NiRhF₄ (P1̄); r2SCAN+U and HSE06; high-frequency relative permittivity 3.37; ionic dielectric constant 2.91; refraction index 1.84; linear birefringence 0.299; sub-bandgap reflectance 0.087; αel 7.34 Å³ per formula unit